First-principles data

At the PBE+D3(BJ)+U level, Cd4Se3S (P-43m) shows a volume of 27.8 Å³ per atom. According to PET-MAD-S 1.6 (machine-learned potential), La3HgN (Pm-3m, No. 221) (pressurized to 1 GPa) has a volume of 25.5 Å³ per atom. According to r2SCAN, LaOs4Sb12 (Im-3, No. 204) (pressurized to 8 GPa) has a volume of 22.7 Å³ per atom. At the PW91 level, TiMoN (R3m, No. 160) shows a density of states within about 0.2 eV of the Fermi level of 0.570 states/eV per atom and a mean Fermi velocity of 3.620 10⁵ m/s.